Computed values

r2SCAN with the gap of HSE06, with independent particles predicts that Mg₅SeS₄ (R3̄m, #166) has a highest principal refractive index at 532 nm of 2.37.
r2SCAN with the gap of HSE06, with independent particles predicts that lanthanum monosilicate (La₂SiO₅) (P2₁/c, #14) has a highest principal refractive index at 532 nm of 1.90.
r2SCAN with the gap of G0W0 from r2SCAN, with independent particles gives GaAl₂P₃ (Cc, #9) (gap: G0W0, wavelength: 532, height: 106) a highest principal refractive index at 532 nm of 2.94.
r2SCAN with the gap of HSE06, with independent particles predicts that Sr₄LaO(BO₃)₃ (Cm, #8) has a highest principal refractive index at 532 nm of 1.74.